| Compound | Symmetry | System | Functional | Remark | Result |
|---|---|---|---|---|---|
| Hf2Ag(001) surface | I4/mmm | 5.9-Å-thick slab | PBE | - | density of states within about 0.2 eV of the Fermi level 2.083 states/eV per atom |
| MgZn2Cd3O6 | Cm | - | AM05+U | - | electron effective mass 0.14 electron masses |
| rock-salt YN | Fm-3m | - | LDA | doubtful | longitudinal speed of sound in a polycrystal 7.657 km/s; transverse speed of sound in a polycrystal 4.655 km/s; elastic Debye temperature 635.1 K |
| Ge-I(110) surface | - | hydrogen-terminated film, 4.0 Å thick | PBE | - | calculated band gap 1.77 eV |
| LiZnSb | Cmc21 | Cu dopant on a Zn site, sublattice concentration 1/8 | PBEsol | - | lattice constant a 4.361 Å; lattice constant b 7.560 Å; lattice constant c 7.094 Å; mean distance from the doped site to its 7 nearest neighbours 2.623 Å; change in volume per atom -1.690 % |
| VSnSe4 | P2/m | sheet, 2 ML | optB88-vdW | - | density of states within about 0.2 eV of the Fermi level 0.491 states/eV per atom; spin polarisation near the Fermi level 51.57 %; largest spin moment on one atom 0.943 μB |
| CaMgSi | Pnma | neutral Mg on the Si site, 24-atom supercell, referenced to the pure elements | SevenNet-l3i5 (machine-learned potential) | - | formation energy 1.81 eV |
| NaBeAs(11-20) surface | P63/mmc | 9.6-Å-thick slab | PBEsol | - | surface energy 0.94 J/m² |
| orthorhombic PtSi(001) surface | - | 12.0-Å-thick slab | r2SCAN | - | surface energy 1.61 J/m² |
| TaMoN2 | P-3m1 | - | PET-OMat-S (machine-learned potential) | - | formation energy -0.72 eV per atom |
| ZrNbFe4 | F-43m | neutral Zr on the Fe site, 24-site supercell | PBE | - | density of states within about 0.4 eV of the Fermi level 1.168 states/eV per atom; spin polarisation near the Fermi level -9.42 %; largest spin moment on one atom 1.611 μB |
| PbZrS2F2 | P4mm | sheet, 3 ML | PBE+D3(BJ) | - | cleavage energy 1.19 J/m² |
| SnSi5C6 | Cm | - | PET-OMat-S (machine-learned potential) | - | transverse speed of sound in a polycrystal 6.217 km/s; elastic Debye temperature 906.9 K |
| GaAl5As5P | Pm | - | PBEsol | doubtful: it includes the strain energy of another functional's geometry | energy of mixing from GaAl5As6 and GaAl5P6 in the Pmm2 structure 1.627 meV/atom |
| FeB-type HfSi | - | neutral vacancy on the Hf sublattice, 32-site supercell | PBE | - | density of states within about 0.4 eV of the Fermi level 0.366 states/eV per atom |
| Fe2PtNi9 | P4/mmm | - | PBEsol | - | formation energy -0.07 eV per atom |